Task: estimate the r2SCAN+SOC result for intermetallic Ca3ZnAl3Sn2(10-10) in P-62m (slab thickness = 6.3 Å).
Answer: average DOS within approximately ±0.2 eV of the Fermi level 0.585 states/eV per atom

Task: estimate the MS0 result for VPt2S4Te2 in C2/m (remark: doubtful).
Answer: average DOS within approximately ±0.2 eV of the Fermi level 0.212 states/eV per atom and spin polarization near the Fermi level 57.58 %

Q: What does DFT (PBEsol) give for a (110)-oriented slab of intermetallic Ta4WRu (with a thickness of about 9 Å)?
A: The average DOS within approximately ±0.2 eV of the Fermi level is 0.808 states/eV per atom.

Task: estimate the WC result for the (001) surface of RhIn4 in P4/mmm (6.0 Å film).
Answer: average DOS within approximately ±0.2 eV of the Fermi level 1.011 states/eV per atom